compound, symmetry, case, theory, remark, result
hydroxylated m-HfO2(-111) slab with 2.3 singly coordinated and 2.3 bridge-bonded OH groups per nm² of surface, -, "C atom (in C5H7O2; bonded to O and 2 C; one of 2 alike) of reacted acetylacetone (enol) (split into C5H7O2 (on Hf) and H (on O)), at a coverage of 0.76/nm²", r2SCAN on r2SCAN+rVV10 geometries, other products may be lower, Bader charge of C (ground state) 0.76 e; range of the initial-state C 1s shifts over the like atoms (highest less lowest) 0.07 eV
"HfO2:Sc (Pca2₁, 18.8% cation-site substitution, 4.69% of O sites vacant for charge balance)", -, "zero stress, single Hf26Sc6O61 SQS, single domain, axis 1 ∥ long axis, axis 3 ∥ P (fluorite reference)", DFT-HSE06, not checked against measurements; the polar phase is strongly distorted; a more distorted form of the stress-free polar phase is lower, piezoelectric constant d31 0.6 pm/V; piezoelectric constant d32 -3.9 pm/V; piezoelectric constant d15 -0.9 pm/V; piezoelectric constant d24 10.7 pm/V
C54 titanium disilicide, "Fddd, No. 70", Ga-on-Ti substitution, DFT-PBEsol, not checked against measurements, lowest principal value of the elastic dipole (positive if it expands the crystal) -0.5 eV; middle principal value of the elastic dipole (positive if it expands the crystal) 2.7 eV; highest principal value of the elastic dipole (positive if it expands the crystal) 7.2 eV
"SiH3(NiPr2) adsorption complex on hydroxylated rutile SnO2(110) (4.7 terminal OH/nm², 4.7 bridging OH/nm²)", -, "coverage 0.78 per nm², reacted: split into SiC6H16N (on O) and H (on O), 1 Si-H bond opened", rev-vdW-DF2//r2SCAN+rVV10, "not checked against measurements; electrons probably enter the slab's conduction band, so it's sensitive to the cell and method; depends on the slab's thickness; other products may be lower", reactive adsorption energy from the gas (negative if exothermic) -1.64 eV
clean (110) facet of Mo, -, "reaction Ru(EtCp)2 → Ru(EtCp)* + EtCp* (Ru(EtCp)2 = bis(ethylcyclopentadienyl)ruthenium), surface cell area 1.12 nm²", RPBE//r2SCAN+rVV10, r2SCAN+rVV10 missed its lab check on barriers; a higher saddle may lie on the way; crowded by its periodic images, transition-state energy (relative to the separated reactants) 0.56 eV
gaseous ZrCpCl2, -, name: dichloro(cyclopentadienyl)zirconium, ωB97M-V//ωB97X-D3(BJ), -, change in the cation's energy on relaxing from the neutral's geometry -0.08 eV
process ClNO2(g) + e⁻ → NO2(g) + Cl⁺(g) + 2e⁻, -, -, B2GP-PLYP-D3(BJ)//ωB97X-D3(BJ), not checked against measurements, thermochemical threshold energy at 0 K 14.21 eV
interstitial O in amorphous InGaZnO4, -, "charge 0, as a peroxide ion, with O bonded to Ga at 1.88 Å, Zn at 2.07 Å, and O bonded to Zn at 2.00 Å, Zn at 2.22 Å", DFT-r2SCAN, a learned potential made the glass, "O-O bond length 1.506 Å; highest harmonic wavenumber of the defect's atoms, with the host held 842 cm-1; mean Bader charge of that O -0.71 e"
amorphous SiO2 with 4.1 OH per nm², -, "reaction O-[C3H9Si]* + Ir(acac)3 → O-Ir(acac)2* + [C3H9Si]acac (Ir(acac)3 = tris(acetylacetonato)iridium) at a full inhibitor layer of (dimethylamino)trimethylsilane (bound by SiMe3(NMe2) + H* → SiC3H9* + C2H7N; 2.8 per nm²), less one molecule per cell,, 1.45 nm² cell, gas at 10 Pa", transition-state theory on HSE06-D3(BJ)//r2SCAN+rVV10, not checked against measurements; a higher saddle may lie on the way; one patch of a glass that a learned potential made; the slab has a lower form; with estimated vibrations, "log10 of the net rate per site in s⁻¹, ignoring competing reactions (150 °C) -35.0; log10 of the net rate per site in s⁻¹, ignoring competing reactions (250 °C) -29.2; log10 of the net rate per site in s⁻¹, ignoring competing reactions (350 °C) -25.2"
gaseous RuO3, -, name: ruthenium trioxide, CCSD(T)//ωB97X-D3(BJ), not checked against measurements, vertical electron affinity 2.33 eV; adiabatic electron affinity 2.80 eV; anion vertical detachment energy 2.73 eV
gaseous ICl3⁺, -, "doublet, rearranged, cation of: iodine trichloride", ωB97X-D3(BJ), -, zero-point energy 0.082 eV
Ta(NH2)(HI)* on the N-terminated ε-TaN(10-11) surface, -, -, rev-vdW-DF2, this method missed its lab check, "formation energy (against Ta(s), HI(g), NH3(g) and H2(g)) -1.54 eV"